According to HSE06, a sheet of HfZr2TiS8 (space group Amm2) (1 layer) (remark: doubtful) has an ionization potential (IP) of 7.03 eV.